Computed values

r2SCAN+rVV10 run on Ni(001)/P4mm-PbZr₀.₅Ti₀.₅O₃(001)/Ni(001) junction in short circuit, 16 cation planes thick, ending in (Zr,Ti)O2 below and PbO above, ordered alloy, fcc Ni strained to fit the film, single domain, polarized toward the top interface, at the interface that the polarization points away from (remark: not checked against measurements) finished: surface density of contacts between the film's O and the electrode's Ni = 12.6 per nm², shortest distance from a film oxygen atom to an electrode nickel atom = 1.90 Å, mean contact distance between the film's oxygen and the electrode's nickel atoms = 1.90 Å, surface density of contacts between the film's Zr and the electrode's Ni = 15.7 per nm², shortest distance from a film zirconium atom to an electrode nickel atom = 2.64 Å, mean contact distance between the film's zirconium and the electrode's nickel atoms = 3.09 Å